Crystal  System  Functional  Remark  Energy released per atom when isolated adatoms aggregate into the cluster (positive if exothermic) [eV]
4-atom Mg cluster on the bare, p(2×2)-reconstructed Si(100) surface with buckled dimers  lowest-energy isomer identified, without surface reaction  HSE06+D3(BJ)//r2SCAN+rVV10  the same calculation in r2SCAN+rVV10 missed its lab check; may include a change of the surface itself  0.02